Calculated properties

Compound  Symmetry  Case  Functional  Result
monoclinic Ti5Co2  C2/c  +2% strain applied along the [010] axis  r2SCAN+rVV10  energy relative to the unstrained structure 2.289 meV per atom; uniaxial stress σ (positive in tension) 2.141 GPa
orthorhombic In4PAsSb2  Amm2  at a pressure of 1 GPa  r²SCAN  isotropic shear modulus μ (Hill approximation) 25.55 GPa; VRH-averaged elastic modulus E 66.58 GPa; Hill-averaged Poisson ratio 0.303; polycrystalline P-wave velocity 4.046 km s⁻¹; transverse sound velocity v_t of the polycrystalline aggregate 2.152 km s⁻¹; θ_D^el 229.3 K
monoclinic BiSbSe3  Cc  -  revTPSS  formation enthalpy -0.29 eV per atom
monoclinic AlSbSe  P21/m  at the lattice parameters of AlBiSe  r2SCAN+D3(BJ)  calculated E_gap 1.47 eV